First-principles data

Calculations on InAl4P3As2 in I-4m2 with DFT (PBEsol) yield a speed of sound (shear waves, polycrystal) of 3.364 km s⁻¹ and a Θ_D (elastic) of 396.6 K. Calculations on CuAl3P2S2 in P-4m2 with DFT (PBEsol) (remark: doubtful) yield a static k value of 9.9. Calculations on CaMo2O5 in P21/m (-1.5% biaxial strain in the (100) plane) with DFT (PBEsol) (remark: doubtful: it relaxed to a cell whose proportions differ from the given one's by over 8%) yield a calculated energy gap of 0.00 eV. Calculations on KYSSe in R3m with PET-OMat-S (machine-learned potential) yield a second-order elastic constant C44 of 23.56 GPa, a Poisson's ratio ν_H in the Hill approximation of 0.235, a longitudinal sound velocity v_l (polycrystalline) of 4.536 km s⁻¹, a speed of sound (shear waves, polycrystal) of 2.668 km s⁻¹ and a Θ_D (elastic) of 290.6 K. With HSEsol, we obtain for the magnesium scandium tantalum oxide Mg2ScTaO6 in R3 ((0001) in-plane biaxial strain of -0.75%) a calculated energy gap of 5.98 eV. With PET-OMat-S (machine-learned potential), we obtain for Ti3InN in Pm-3m (+2% biaxial strain in the (001) plane) an average volume per atom of 15.1 Å³/atom. Calculations on the scandium titanium phosphide ScTiP2 in P4/mmm with DFT (r2SCAN) yield an electronic DOS in a window of about ±0.2 eV centered on the Fermi energy of 0.475 states/eV per atom, a mean magnitude of the group velocity on the Fermi surface of 5.055 10⁵ m/s, a direction-averaged Drude plasma frequency of 4.630 eV, an ω_p (basal plane) of 4.437 eV, a Drude plasma energy ħω_p along the c axis of 4.994 eV and a directionally averaged resistivity–mean free path product of 12.90 10⁻¹⁶ Ω m². Calculations on the calcium manganese iron nitride Ca4MnFeN4 in Cm with DFT (PBEsol) (remark: not the ground state) yield a net magnetic moment μ of 0.29 μ_B/atom. With DFT (r2SCAN), we obtain for intermetallic FeGa2Al6 in P-62m a formation energy per atom of -0.05 eV atom⁻¹. With DFT (PBEsol), we obtain for Rb3OI in Pm-3m a formation energy per atom of -1.28 eV atom⁻¹. With SevenNet-l3i5 (machine-learned potential), we obtain for Al5As3Se3 in Pmm2 a formation energy per atom of -0.65 eV atom⁻¹. Calculations on the hafnium platinum thallium antimonide Hf2Pt2TlSb in I-42d with DFT (PBEsol) yield a second-order elastic constant C13 of 114.2 GPa, a second-order elastic constant C33 of 217.3 GPa, a second-order elastic constant C44 of 70.07 GPa, a Poisson's ratio ν_H in the Hill approximation of 0.317, a longitudinal sound velocity v_l (polycrystalline) of 4.056 km s⁻¹ and a speed of sound (shear waves, polycrystal) of 2.100 km s⁻¹. Calculations on Cs2AuCl in Fm-3m with HSEsol yield an incompressibility of 15 GPa. With r2SCAN+rVV10, we obtain for the cadmium yttrium lead oxide CdY2PbO6 in R3 a CBM effective mass of 0.45 m_e. Calculations on CuGa2AsS2 in I-4m2 with hybrid DFT (HSE06) yield a formation energy per atom of -0.61 eV atom⁻¹. With HSE06+D3(BJ), we obtain for Zr3S5Te in P3m1 (+3% uniaxial strain along [11-20]) an electronic DOS in a window of about ±0.2 eV centered on the Fermi energy of 0.136 states/eV per atom, a strain energy per atom of 7.527 meV atom⁻¹ and a uniaxial stress σ (positive in tension) of 3.504 GPa. Calculations on BaSrGeTe5 in P1 with optB88-vdW (remark: doubtful: it includes the strain energy of another functional's geometry) yield a formation energy per atom of -0.84 eV atom⁻¹. Calculations on LiGeP in R3m with hybrid DFT (HSE06) yield a calculated minimum vertical band gap of 1.970 eV. With PBEsol+D3(BJ), we obtain for CdMg3S4 in Pmm2 (remark: without LO-TO splitting) a top zone-centre optical mode of 366 cm-1. Calculations on ordered Zr0.5Ti0.5Mn2 in F-43m with PET-OMat-S (machine-learned potential) yield an incompressibility of 165 GPa. Calculations on the thallium indium molybdenum oxide TlInMo2O8 in P-3m1 with DFT-LDA yield an incompressibility of 54 GPa. With HISS, we obtain for the copper aluminum sulfide Cu3AlS4 in I-42m (uniaxial [001] strain of +2.25%, laterally clamped) a calculated energy gap of 0.00 eV. Calculations on ScGaAu2O6 in P2/m with DFT (PBEsol) yield a formation energy per atom of -1.42 eV atom⁻¹. With DFT-LDA, we obtain for Mg3Y2Zr in P4/mmm an average volume per atom of 23.6 Å³/atom.